r²SCAN predicts that Sn4GeSi3 (space group Pm) has a DOS within ~0.2 eV of EF of 0.057 states/eV per atom.

MACE-MPA-0+D3(BJ) (machine-learned potential) gives InGaSeTe (space group P-6m2, No. 187) a formation energy per atom of -0.38 eV per atom.

r2SCAN+D3(BJ) gives PbF4 (space group I4/mmm, No. 139) a computed smallest direct gap of 2.979 eV.

r2SCAN+rVV10 predicts that Ga5AlP6 (space group R3, No. 146) (remark: doubtful) has a conduction-band effective mass of 0.33 mₑ.

When PbSe (Fm-3m) is measured, the hole mass is 0.34 m_e (weighted average). GGA-PBEsol predicts that B1 PbSe (remark: doubtful: the gap is so narrow that the bands may be inverted) has a hole effective mass (harmonic mean over directions) of 0.104 mₑ.

MACE-MPA-0 (machine-learned potential) predicts that Ge3Si3N8 (space group R3, No. 146) (+1.5% uniaxial deformation along [0001]) has a V/N of 10.8 Å3/atom.

MACE-MPA-0 (machine-learned potential) gives ZrMoN2 (space group R-3m) a lowest ω_opt(Γ) (< 0 if imaginary) of -128.4 1/cm.

PBE+U gives CaLaCr2O6 (space group Pc, No. 7) a net spin moment of 0.10 Bohr magnetons per atom.

GGA-PBEsol gives InGaPSb (space group Pmm2, No. 25) (remark: without LO-TO splitting) a highest optical phonon frequency at Γ of 300 1/cm.

LDA predicts that TaHfCN (space group P3m1, No. 156) has a DOS within ~0.2 eV of EF of 0.649 states/eV per atom and an average electron speed at the Fermi level of 3.273 10⁵ m/s.

GGA-PBE predicts that Na3ScI6 (space group Fm-3m, No. 225) (at 1.5 GPa) has a V/N of 39.0 Å3/atom.

Experimentally, InN (Fm-3m) has a bulk modulus of 163 GPa (rock-salt, high-pressure phase, zero-pressure value, energy-dispersive XRD). SevenNet-l3i5 (machine-learned potential) predicts that rock-salt InN has a bulk modulus B of 154 GPa.